Calculated properties

formula  system  theory  remark  result
amorphous Ga-Zn oxide (Ga:Zn = 1:2)  Zn atom (bonded to 4 O; 3.44 Å from the defect) at interstitial H (charge -1; as a hydroxyl; nearest metals Ga at 2.3 Å, Zn at 2.4 Å, Ga at 2.6 Å, Ga at 2.7 Å and Zn at 2.8 Å)  DFT-r2SCAN  not checked against measurements; a learned potential made the glass; it may ionize in a larger cell; metals trap two of the electrons, and in HSE06 such forms are almost never as stable as charge +1; without the cell's charged background, about 0.2 eV higher per unit of positive charge; with the core hole its sign may differ  ΔEB(Zn 1s, initial state) with respect to the pristine-film Zn average -0.06 eV; Zn 1s binding energy shift without final-state effects, relative to the same atom in the absence of the defect -0.02 eV
β-ZrF4(100) with one added ZrF4 unit  reaction Zr(acnac)2* + 2 F* → ZrF2(acnac)2(g) (acnac = 4-iminopent-2-en-2-olate) at the added Zr atom (originally bonded to 6 F), 1.54 nm² cell  rev-vdW-DF2//r2SCAN+rVV10  not checked against measurements  E_des of the etch product 2.59 eV